First-principles data

At the DFT-HSE06 level, Sn3Y5LaN2 (#44) (remark: doubtful: it includes the strain energy of another functional's geometry) shows an energy of mixing ΔE_mix (reference states: La6Sn3N2 and Y6Sn3N2, both in space group I4/mmm) of 33.64 meV per atom.